Simulation summary

## NbCo in Pm$\bar{3}$m, #221
DFT (LDA) results
net spin moment: 0.00 μB/atom

## TiVO$_{4}$ in I$\bar{4}$m2, #119, -2% (110) biaxial strain
DFT (LDA) results
net spin moment: 0.15 μB/atom